First-principles data

crystal, symmetry, system, theory, remark, result
Ga2AlNSb2, No. 44, -, DFT-HSE06, -, ΔH_f -0.17 eV/atom
YScGe, No. 129, -, DFT-r2SCAN, -, ρ 4.927 g/cm^3; mean NN distance 2.965 Å; lattice parameter a 4.218 Å; c-axis lattice parameter 7.823 Å; mean Sc-site bond distance (CN = 8) 2.952 Å
BeZnS2, No. 115, at 1.5 GPa, SCAN, -, calculated lowest direct band-gap energy E_dir 3.606 eV
Mg2PbSnSe4, No. 25, -, r²SCAN+rVV10, -, average volume per atom 24.4 Å^3/atom
Rb2CuAgZn2Se4, No. 12, -, DFT-PBEsol, -, calculated VBM–CBM gap 1.58 eV
ordered Hf0.5Ti0.5W2, No. 216, -, DFT-PBEsol, -, calculated VBM–CBM gap 0.00 eV
MnIrTe, No. 216, -, DFT-HSE06, -, density of states N(E) averaged over approximately E_F ± 0.2 eV 0.380 states/eV per atom; DOS spin polarization near E_F 63.95 %; Hill shear modulus 34.52 GPa; Young's modulus E in the Hill approximation 94.80 GPa; second-order elastic constant C11 166.5 GPa; second-order elastic constant C12 103.6 GPa
ordered Cd0.25Hg0.5Zn0.25Te, No. 38, -, rSCAN, doubtful: it includes the strain energy of another functional's geometry, ΔH_f -0.38 eV/atom
Lu2PbBr2, R-3m, on the lattice of Lu2PbCl2, rVV10, -, density of states N(E) averaged over approximately E_F ± 0.2 eV 0.233 states/eV per atom
InBN2, P-4m2, +1.5% uniaxial strain along [001], MS2, -, average volume per atom 10.0 Å^3/atom
YFe2SiP, No. 107, -, SevenNet-l3i5 (machine-learned potential), -, average volume per atom 14.4 Å^3/atom
ordered Zn0.2Hg0.8S0.2Se0.2Te0.6, No. 8, -, DFT-PBEsol, -, K_0 47 GPa
LaSO3Cl, P21/m, -, DD-r²SCANH, -, calculated VBM–CBM gap 8.14 eV
BaAu2SnTe2Se2, No. 5, -, MACE-MPA-0 (machine-learned potential), -, Hill shear modulus 6.32 GPa; Young's modulus E in the Hill approximation 16.95 GPa; Poisson's ratio (Voigt–Reuss–Hill average) 0.340; longitudinal sound speed in the polycrystalline material 1.996 km/s; transverse acoustic velocity v_T in polycrystalline form 0.982 km/s; Debye temperature from elastic constants 101.7 K
HfZrS4, P-3m1, -, B3PW91, -, calculated lowest direct band-gap energy E_dir 2.759 eV
ReSn2S2Se4, No. 156, -, rVV10, -, K_0 33 GPa
ordered Rb0.5Cs0.5PbAs, No. 12, -, r²SCAN+D3(BJ), doubtful: it includes the strain energy of another functional's geometry, ΔH_f -0.44 eV/atom
ordered Zr0.5Hf0.5N, No. 187, -, DFT-r2SCAN, -, density of states N(E) averaged over approximately E_F ± 0.2 eV 0.250 states/eV per atom
Cs2SeF2Br4, No. 139, -, PET-MAD-S 1.6 (machine-learned potential), -, ΔH_f -1.59 eV/atom
TiMo2Sn, No. 40, -, SevenNet-0 (machine-learned potential), -, K_0 184 GPa
ordered AlP0.8As0.2, No. 44, at 8 GPa, DFT-PBEsol, -, average volume per atom 19.3 Å^3/atom
GaAlTe3, R32, -, r²SCAN+D3(BJ), -, average volume per atom 26.9 Å^3/atom
PtCoSi, F-43m, -, PBEsol+SOC, -, density of states N(E) averaged over approximately E_F ± 0.2 eV 0.537 states/eV per atom
KIBr2, No. 166, -, DFT-r2SCAN, -, m_e* 0.90 m₀
LaHfN2I, No. 11, at 2 GPa, rSCAN, -, calculated VBM–CBM gap 2.20 eV
Cs2AgAuCd2Se4, No. 12, -, PBEsol+D3, doubtful: it includes the strain energy of another functional's geometry, ΔH_f -0.69 eV/atom
Sc4AsSe3, No. 65, +2% biaxial strain in the (001) plane, r²SCAN+rVV10, -, calculated VBM–CBM gap 0.00 eV
In3SeS, P2/m, -, DFT-HSE06, -, average volume per atom 26.2 Å^3/atom
ScPt2Zn, No. 139, -0.75% uniaxial strain along [100], MACE-MPA-0 (machine-learned potential), -, "E_strain 0.344 meV per atom; uniaxial stress (+ tensile, − compressive) -0.901 GPa"
MgGa, No. 187, -, v2-sregTM, -, calculated VBM–CBM gap 0.00 eV
AgBS2, No. 122, -3% biaxial strain in the (001) plane, PET-OMat-S+D3(BJ) (machine-learned potential), -, E_strain 11.30 meV per atom; direction-averaged in-plane stress σ_ip (positive for tension) -4.045 GPa
FeMn3Al2, No. 123, -, DFT-r2SCAN, -, density of states N(E) averaged over approximately E_F ± 0.4 eV 0.580 states/eV per atom; max. Γ phonon freq. (computed cell) 348.5 1/cm; highest spin moment of any atom 3.312 μ_B